Simulation summary

Compound & Case & Theory & Remark & Result \\
\hline
H-terminated Si(100)-(2×1), one H per dimer atom & etch step (*Si)2(*SiH)GeF + HF(g) → (*Si)(*SiH)GeF2 + *SiH (HF breaking the Ge-Si back bond; Ge in place of the reacting Si atom), surface unit cell of 1.18 nm² & transition-state theory on HSE06-D3(BJ)//r2SCAN+rVV10 & r2SCAN+rVV10 missed its lab check on barriers & log10 of the rate of crossing the barrier in s⁻¹ (from the gas at 1 Torr, per free site, 25 °C) -21.4; log10 of the rate of crossing the barrier in s⁻¹ (from the gas at 1 Torr, per free site, 250 °C) -10.9; log10 of the rate of crossing the barrier in s⁻¹ (from the gas at 1 Torr, per free site, 600 °C) -5.2; log10 of the rate constant of crossing the barrier in s⁻¹ (from the adsorbed state, 25 °C) -19.0; log10 of the rate constant of crossing the barrier in s⁻¹ (from the adsorbed state, 250 °C) -5.4; log10 of the rate constant of crossing the barrier in s⁻¹ (from the adsorbed state, 600 °C) 1.8 \\
F-terminated α-cristobalite SiO$_2$(101) (4.9 F nm⁻²) & etch step (*O)3SiF + HF(g) → (*O)2SiF2 + *OH (HF breaking the Si-O back bond), 1.63 nm² supercell & transition-state theory on HSE06-D3(BJ)//r2SCAN+rVV10 with a ωB97M-V cluster correction & r2SCAN+rVV10 missed its lab check on barriers & log10 of the rate of crossing the barrier in s⁻¹ (from the gas at 1 Torr, per free site, 25 °C) -15.0; log10 of the rate of crossing the barrier in s⁻¹ (from the gas at 1 Torr, per free site, 250 °C) -7.5; log10 of the rate of crossing the barrier in s⁻¹ (from the gas at 1 Torr, per free site, 600 °C) -3.5; log10 of the rate constant of crossing the barrier in s⁻¹ (from the adsorbed state, 25 °C) -7.9 \\